optB88-vdW//r²SCAN+rVV10 gives tetrakis(dimethylamido)hafnium adsorbed on a full inhibitor layer of thiophene (bound by thiophene → C4H3S* + ½ H2; 4.7 per nm²), less one molecule per cell, on pristine Cu(111) (A = 1.48 nm² per cell) (remark: not checked against measurements) an adsorption energy for molecular (undissociated) adsorption, negative if favorable of -1.01 eV.

HSE predicts that an O vacancy (charge +1; the missing O was bonded to 3 Ga; nearest metals Ga at 1.9 Å, Ga at 2.2 Å, Ga at 2.3 Å, Ga at 3.3 Å and Ga at 3.4 Å) in amorphous Ga2O3 (remark: not checked against measurements; a learned potential made the glass) has a relative energy E_rel (zero at the mean of the two neighboring charge states, positive for a never-stable form) of 0.82 eV.

RPBE-D3//r²SCAN+rVV10 gives SiH4 on β-Si3N4(10-10) with surface coverages of 4.5 NH2/nm² and 4.5 NH/nm² (intact molecule, surface coverage 0.76 nm^-2) (remark: not checked against measurements) an adsorbate binding energy Eb (more negative = stronger binding) of -0.31 eV.

rev-vdW-DF2 with HSE06 band edges predicts that the As_i defect in cubic aluminium phosphide (Δμi = 0 for all elements, relative to the elemental phases) (remark: a lower state may be missing; not checked against measurements) has a formation energy with the Fermi level at midgap of 3.66 eV and a favored charge state for the Fermi level at the gap center of 1 e.

GGA-PBEsol predicts that the band of the rock of CH3 bonded to O (4 modes per cell) at the reacting site after the step O-H* + Si(nPr)(OMe)3 → O-Si(nPr)(OMe)2* + MeOH on α-cristobalite SiO2(101) with 4.9 single silanols per nm² (1.6 nm² cell) (remark: such values missed their lab check in r2SCAN+rVV10; the product may have lower forms) has an intensity-weighted centroid of the harmonic frequencies of 1158 cm⁻¹.

GGA-PBEsol gives randomly distributed Si vacancies in orthorhombic RhSi (rhodium silicide) in Pnma, no. 62 (c = 6.0/100 per lattice site, or 12% relative to Si sites only) (remark: a cell changed shape, which a film might not allow) a g(EF), electronic density of states per atom at the Fermi level of 0.38 states/(eV atom).

ωB97M-V/SMD//B3LYP-D4 predicts that the second transition state in the aqueous cleavage of the Si-O bond of SiH(OSiH3)2-OSiH3 (a cluster model of hydrogen silsesquioxane) by water (helped by H3PO4) (3 further explicit waters, etchant at 1 mol/L, associative path; at this point: Si-O breaks and 2 H transfers) has a Wiberg bond index of the Si–O bond to the leaving group of 0.47, a q_IAO(central Si) of 1.61 e and a q_IAO(leaving O) of -0.98 e.

LDA on r²SCAN+rVV10 geometries predicts that a vacuum-separated ZrO2 (101) slab containing 5 cation planes and constructed from the tetragonal structure (space group P42/nmc) (top and bottom surfaces each with 6 H2O added per 45 Å², Miller indices of the 3.6 × 3.6 × 5.2 Å cell) (remark: the same calculation in r2SCAN+rVV10 missed its lab check) has an E_surf (mean of both faces, relative to the crystal and free H2O at 0 K) of -1.44 J/m2 and a total-energy change on adsorption per H2O added to the pristine slab (negative if stabilizing) of -1.349 eV.